Calculations on an α-In2Se3-type monolayer of Al2Se3 (in a form that is polar, but stacked as AbBaC, on its own relaxed lattice) with DFT (LDA) (remark: not checked against measurements) yield an energy relative to the polar form of 2.28 meV per 5-atom cell.
Calculations on monolayer AlInTe₃ in the α-In₂Se₃ structure with atomic sequence Te–Al–Te–In–Te from bottom to top (the polar form is the one with its fourfold metal below, lowest form kept from a search in a 1×1 cell, on the polar form's lattice, space group Cm) with r²SCAN+rVV10 (remark: not checked against measurements; only roughly relaxed, and may have returned to the polar or another known form) yield an energy relative to the polar form of 0.00 meV per 5-atom cell, a magnitude of the electrostatic potential step across it of 1.12 V and a thickness between its outer atomic planes of 7.06 Å.
Calculations on monolayer GaInS₃ in the α-In₂Se₃ structure with atomic sequence S–Ga–S–In–S from bottom to top (also polar but AbBaC-stacked, fixed at the polar form's lattice parameter, the polar form having its fourfold metal underneath) with DFT-PBEsol (remark: not checked against measurements) yield an energy relative to the polar form of 4.13 meV per 5-atom cell.
Calculations on 2D In₂Se₃ (monolayer, structure type α-In₂Se₃) (at -4% biaxial strain, in a form with sixfold metals and the middle anion off-centre, on the polar form's lattice) with DFT-r2SCAN (remark: not checked against measurements) yield an energy relative to the polar form of -46.45 meV per 5-atom cell.
Calculations on an α-In₂Se₃-type monolayer of Al₂SeTe₂ (Se-Al-Te-Al-Te from the bottom) (polar AbBaC arrangement at its own equilibrium lattice, where the polar form has its tetrahedrally coordinated metal below) with r²SCAN+rVV10 (remark: not checked against measurements) yield an energy relative to the polar form of -9.51 meV per 5-atom cell.
With DFT-r2SCAN, we obtain for 1L Ga₂Se₂Te (α-In₂Se₃ prototype, bottom→top Se-Ga-Te-Ga-Se) (in a form with one fourfold metal, as in the polar form, but sheared, on the polar form's lattice) (remark: not checked against measurements; rough, as the gap is nearly or fully closed; the gap closes away from the polar form, so it's sensitive to the k-mesh; the polar form is unstable) an energy relative to the polar form of -6.62 meV per 5-atom cell.
Calculations on an α-In₂Se₃-type monolayer of Al₂SSe₂ (S-Al-Se-Al-Se from the bottom) (reversed form (fourfold metal above) on the polar form's lattice, polar form being the one with its fourfold metal below) with DFT-PBEsol (remark: not checked against measurements) yield an energy relative to the polar form of 54.50 meV per 5-atom cell and an electrostatic potential step (vacuum above minus below) of 1.980 V.
With r²SCAN+rVV10, we obtain for 1L-Ga₂Se₃ (α-In₂Se₃ type) (at +4% biaxial strain, in a form with both metals fourfold, on the polar form's lattice) (remark: not checked against measurements) an energy relative to the polar form of -43.50 meV per 5-atom cell.
Calculations on AlGaSe₂Te monolayer (α-In₂Se₃ type, Se-Al-Te-Ga-Se bottom to top) (relative to polar (tetrahedral site at bottom), AbCaB stacking with both metal sites octahedral and the middle anion centred, polar lattice) with DFT (LDA) (remark: not checked against measurements; rough, as the gap is nearly or fully closed; the gap closes away from the polar form, so it's sensitive to the k-mesh; the polar form is unstable) yield an energy relative to the polar form of -219.33 meV per 5-atom cell.
With r²SCAN+rVV10, we obtain for an α-In2Se3-type monolayer of GaInSSe2 (Se-Ga-S-In-Se from the bottom) (the polar form is the one with its fourfold metal below, in the reversed form with its fourfold metal above, on the polar form's lattice) (remark: not checked against measurements) an energy relative to the polar form of 598.90 meV per 5-atom cell and an electrostatic potential step (vacuum above minus below) of 1.229 V.
With DFT-r2SCAN, we obtain for an α-In₂Se₃-type Al₂Se₂Te monolayer ordered Se-Al-Se-Al-Te upward (reversed form (fourfold metal above) on the polar form's lattice, polar form being the one with its fourfold metal below) (remark: not checked against measurements) an energy relative to the polar form of 80.30 meV per 5-atom cell and an electrostatic potential step (vacuum above minus below) of 1.923 V.
Calculations on 1L-In₂Te₃ (α-In₂Se₃ type) (in a form that is polar, but stacked as AbBaC, on its own relaxed lattice) with DFT (LDA) (remark: not checked against measurements; the gap closes away from the polar form, so it's sensitive to the k-mesh) yield an energy relative to the polar form of 16.41 meV per 5-atom cell.
With r²SCAN+rVV10, we obtain for an α-In2Se3-type monolayer of Ga2SeTe2 (Te-Ga-Se-Ga-Te from the bottom) (in a form with both metals fourfold, on the polar form's lattice) (remark: not checked against measurements; the gap closes away from the polar form, so it's sensitive to the k-mesh; the polar form has no barrier to reversal) an energy relative to the polar form of -104.70 meV per 5-atom cell.
Calculations on 1L Ga₂SSe₂ (α-In₂Se₃ prototype, bottom→top Se-Ga-S-Ga-Se) (in a form with sixfold metals and the middle anion centred (AbCaB), on its own relaxed lattice) with DFT-PBEsol (remark: not checked against measurements) yield an energy relative to the polar form of 447.79 meV per 5-atom cell.
Calculations on an α-In2Se3-type monolayer of Ga2S2Se (S-Ga-S-Ga-Se from the bottom) (the polar form is the one with its fourfold metal below, in a form with sixfold metals and the middle anion centred (AbCaB), on the polar form's lattice) with DFT (LDA) (remark: not checked against measurements) yield an energy relative to the polar form of 412.65 meV per 5-atom cell.